Calculated properties

cubic Co5Zr (F-43m) by LDA (VWN) → net magnetic moment μ 1.0 μB per atom
tetragonal Zn2Fe (I4/mmm), spins 120° spiral by DFT-PBEsol → net magnetic moment μ 0.0 μB per atom
rhombohedral VTiSc2O6 (R3) by r²SCANh (remark: not the ground state) → net magnetic moment μ 0.3 μB per atom
tetragonal NpBr4 (I4_1/amd), +2.25% biaxial strain in the (100) plane, other dimensions held by DFT (r2SCAN) → net magnetic moment μ 0.6 μB per atom
trigonal GaNiInF6 (P312) by hybrid DFT (HSE06) → net magnetic moment μ 0.2 μB per atom
trigonal Al2FeMn4O (P-3m1) by PBEsol+SOC → net magnetic moment μ 1.0 μB per atom
orthorhombic Sn4Mn4YSm2 (Immm) by DFT-PBEsol → net magnetic moment μ 2.3 μB per atom
tetragonal MnZrGe (I4/mmm), +2.25% uniaxial strain along [001] by DFT-PBEsol → net magnetic moment μ 0.6 μB per atom